DFT results

formula & space group & theory & ΔE$_f$ [eV atom⁻¹] \\
\hline
Al$_6$As$_5$Sb & Pm & r²SCAN & -0.55 \\